sulvanite Cu<sub>3</sub>NbSe<sub>4</sub> (space group P-43m, #215) | AMSET without the carriers' screening of phonons (r²SCAN's bands fitted to HSE06's, with spin-orbit coupling) | S (AMSET, n<sub>e</sub> = 10¹⁹ cm⁻³, T = 600 K): -514 μV/K | inverse electron lifetime due to polar phonons in the impurity-free crystal at 600 K: 19.0 per ps | relative contribution of polar optical phonons to electron scattering in the pure crystal at 600 K: 69 % | electrical conductivity σ calculated with AMSET for 10¹⁹ cm⁻³ electron doping at 600 K: 47 S/cm